## Sr₂Al₂GeO₇ in P2₁, evaluated at temperature T = 600 K
DFT-r2SCAN results
phonon thermal conductivity (κph): 2.0 W/(m K)
lattice thermal conductivity κ_pure of isotopically pure material: 2.0 W/(m K)
phonon thermal conductivity κph in grains of size 100 nm: 1.6 W/(m K)
lattice thermal diffusivity (D_lat): 0.74 mm²/s
volumetric heat capacity at constant volume: 2.69 MJ/(m³ K)
heat-capacity-weighted mean anharmonic linewidth relative to frequency (%): 4.3